First-principles data

r2SCAN meta-GGA predicts that an O atom (bonded to 3 Ga; 3.66 Å from the defect) at interstitial H (charge -1; as a hydroxyl; nearest metals Ga at 2.4 Å, Ga at 2.7 Å, In at 2.8 Å, In at 3.0 Å and Ga at 3.1 Å) in amorphous In-Ga-Zn-O (In:Ga:Zn = 1:4:1) (remark: not checked against measurements; a learned potential made the glass; metals trap two of the electrons, and in HSE06 such forms are almost never as stable as charge +1; without the cell's charged background, about 0.2 eV higher per unit of positive charge; with the core hole its sign may differ) has an initial-state O 1s binding-energy shift (relative to its element's mean in the defect-free film) of -0.21 eV and an initial-state O 1s binding-energy shift (relative to the same atom without the defect) of 0.15 eV.
r2SCAN meta-GGA gives an O atom (bonded to 2 Ga and 2 Zn; 2.86 Å from the defect) at an O vacancy holding two H (charge +2; as one H on metal and a hydroxyl; the missing O was bonded to 1 Ga and 2 Zn; nearest metals Ga at 1.7 Å, Zn at 2.1 Å, Zn at 2.1 Å, Zn at 2.9 Å and Zn at 3.8 Å) in amorphous Ga-Zn-O with Ga:Zn = 1:1 (remark: not checked against measurements; a learned potential made the glass; without the cell's charged background, about 0.2 eV higher per unit of positive charge; with the core hole its sign may differ) an initial-state O 1s binding-energy shift (relative to its element's mean in the defect-free film) of 0.91 eV and an initial-state O 1s binding-energy shift (relative to the same atom without the defect) of 0.39 eV.